Calculated properties

Ca2Ag3Ga3 (Pm) | LAK | DOS near EF (about ±0.2 eV): 0.421 states/eV per atom
IrPdNi2Si2Ge2 (Pm), ε_biax = +1.5% in the (001) plane | PBE+rVV10L | DOS near EF (about ±0.2 eV): 0.305 states/eV per atom
Co2PtPd2Si5 (P4mm) | TPSS | DOS near EF (about ±0.2 eV): 0.483 states/eV per atom
HfPd2Te4Se2 (P3m1), ε_biax = -0.8% in the (0001) plane | DFT (LDA) | DOS near EF (about ±0.2 eV): 0.485 states/eV per atom
ordered W0.5Mo0.5S3 (Amm2) | DFT (LDA) | DOS near EF (about ±0.2 eV): 0.346 states/eV per atom
C15 HfZn2 (Fd-3m) | DFT-PBEsol | DOS near EF (about ±0.2 eV): 1.116 states/eV per atom | Tm: 1341 K
Ga3AlN2As2 (Cmm2), ε_biax = -1% in the (001) plane | PBE+D3 | DOS near EF (about ±0.2 eV): 0.145 states/eV per atom | E_strained − E_unstrained: 1.857 meV per atom | average in-plane stress (tensile positive): -1.517 GPa
Ti2CoCu (P4/mmm), shear strain of +6.75% between the [100] and [001] directions | BLYP | DOS near EF (about ±0.2 eV): 1.280 states/eV per atom
Co2Cu3Al2 (R3m), ε_biax = -0.5% in the (0001) plane | DFT-PBEsol | DOS near EF (about ±0.2 eV): 0.749 states/eV per atom | electron spin polarization in an energy window around EF: -49.10 % | maximum site-projected spin moment: 1.621 μ_B | E_strained − E_unstrained: 0.631 meV per atom | average in-plane stress (tensile positive): -1.620 GPa
WSiC2 (P3m1) | DFT-PBEsol | DOS near EF (about ±0.2 eV): 0.348 states/eV per atom
Ti2NbVSi4 (Pmmm) | DFT-PBEsol | DOS near EF (about ±0.2 eV): 0.552 states/eV per atom
PtNi2PdGe2Si2 (Pm) | rSCAN | DOS near EF (about ±0.2 eV): 0.245 states/eV per atom
CuAl7 (Pmmm) | DFT-PBE | DOS near EF (about ±0.2 eV): 0.392 states/eV per atom
AgGeF6 (P-1) | WC (remark: doubtful: the average over energy may be far from the value at the Fermi level itself, and can even change the other way) | DOS near EF (about ±0.2 eV): 0.715 states/eV per atom
Zr5C2N3 (R-3m), +3% biaxial strain in the (0001) plane, other dimensions held | DFT-r2SCAN | DOS near EF (about ±0.2 eV): 0.252 states/eV per atom | E_strained − E_unstrained: 39.65 meV per atom | average in-plane stress (tensile positive): 16.07 GPa
Cu3Au-type Ni3Pt | DFT-PBEsol | DOS near EF (about ±0.2 eV): 1.600 states/eV per atom | average vF: 2.592 10⁵ m/s | electron spin polarization in an energy window around EF: -63.13 % | maximum site-projected spin moment: 0.735 μ_B